DFT results

compound & space group & method & result \\
\hline
InAlS$_{3}$ & R3m, no. 160 & HSE06+D3(BJ) & calculated smallest direct gap 2.855 eV \\
CdScAsS & R3m, no. 160 & mBJ & calculated bandgap 2.4 eV \\
SrPtGe$_{2}$ & R$\bar{3}$m, no. 166 & r2SCAN meta-GGA & mean density of states in a window of roughly ±0.2 eV centred on E$_{F}$ 0.293 states/eV per atom; ⟨v$_{F}$⟩ 7.480 10⁵ m/s; direction-averaged Drude plasma frequency 4.641 eV; in-plane Drude plasma frequency 5.123 eV; Drude ħω_p (c-axis component) 3.481 eV; direction-averaged resistivity scaling figure of merit (ρ$_{0λ}$) 17.79 10⁻¹⁶ Ω m² \\
PtCu$_{2}$Al$_{4}$ & Cmmm, no. 65 & DFT (PBEsol) & resistivity ρ at 300 K 9 μΩ-cm \\